LiSi2As3 (Cc) by r²SCAN+D4 => formation energy -0.26 eV/atom
inverse perovskite Ca3PbO by r²SCAN => formation energy -1.76 eV/atom
RbCdSb (No. 129) by r²SCAN+rVV10 => formation energy -0.51 eV/atom
Li2ClF3 (No. 12) by r²SCAN+rVV10 => formation energy -2.22 eV/atom
Rb2LiSc(BO3)2 (No. 164) by HSE06 => formation energy -2.50 eV/atom
Ca3PbN (Pm-3m) by PBEsol => formation energy -0.83 eV/atom
ErMgGa3 (No. 63) by r²SCAN => formation energy -0.50 eV/atom
B2 KI by r²SCAN+rVV10 => formation energy -1.65 eV/atom; vs lab value: KI (Fm-3m): formation enthalpy -327.9 kJ/mol (298 K)